Compound	Space group	Method	Magnetic moment [Bohr magnetons per atom]
Tl10Hf5O2F30	P-1	r²SCAN+rVV10	0.00
BiLa<sub>7</sub>P<sub>3</sub>S<sub>3</sub>	#146	r2SCAN meta-GGA	0.00